Calculated properties

Q: What does HSE06 give for interstitial Pt in β-Si3N4 (P63/m) (charge -1, spin 1/2, about C3h symmetry, nucleus: N with 3 Si at 1.72 to 1.76 Å, 2.93 Å from the atom with the most spin, mean of 6 alike) (remark: this charge is never the stable one)?
A: The ¹⁴N principal hyperfine coupling constant (smallest in magnitude) is 4.70 MHz, the principal component of A(¹⁴N) with the second-largest magnitude is 4.74 MHz, the largest-magnitude principal value of the ¹⁴N hyperfine tensor is 9.27 MHz and the core contribution to A<sub>iso</sub>(¹⁴N) is -1.33 MHz.

Q: What does HSE06 give for C on Al's site in wurtzite AlN (P63mc) (charge -2, spin 1/2, about Cs symmetry, nucleus: N with 4 Al at 1.80 to 2.16 Å, 2.78 Å from the atom with the most spin) (remark: this charge is never the stable one)?
A: The ¹⁴N principal hyperfine coupling constant (smallest in magnitude) is 10.1 MHz, the principal component of A(¹⁴N) with the second-largest magnitude is 10.1 MHz, the largest-magnitude principal value of the ¹⁴N hyperfine tensor is 17.5 MHz and the core contribution to A<sub>iso</sub>(¹⁴N) is -2.14 MHz.

Q: What does HSE06 give for Ga on the N site (GaN) in GaN (charge +1, spin 3/2, about C3v symmetry, nucleus: N with 4 Ga at 1.92 to 1.95 Å, 3.23 Å from the atom with the most spin, mean of 3 alike)?
A: The ¹⁴N principal hyperfine coupling constant (smallest in magnitude) is 4.22 MHz, the principal component of A(¹⁴N) with the second-largest magnitude is 4.24 MHz, the largest-magnitude principal value of the ¹⁴N hyperfine tensor is 8.40 MHz and the core contribution to A<sub>iso</sub>(¹⁴N) is -1.26 MHz.